DFT results

Compound; Symmetry; Theory; Colour CIELAB (L*); Colour CIELAB (a*); Colour CIELAB (b*); Colour CIELAB (C*)
orthorhombic IrRhCrW; No. 47; r²SCAN; 83; 0.00; 0.00; 1
orthorhombic CuRh₂Ti₃; No. 65; r²SCAN; 70; 6; -1; 6
orthorhombic Rh₄TaMg₃; No. 47; r²SCAN; 78; 0.00; 3; 3
tetragonal ZnRu₅Zr₂B₂; No. 127; r²SCAN; 74; 3; -4; 5
rhombohedral Ga₂ZnLa₄; No. 166; r²SCAN; 78; 4; -6; 7
monoclinic CuY₅Se₄; No. 12; r²SCAN; 67; 5; 25; 25
tetragonal Zr₃C₂N; No. 139; r²SCAN; 63; 0.00; -5; 5
cubic Al₂₀V₂Y; No. 227; r²SCAN; 85; 0.00; 2; 2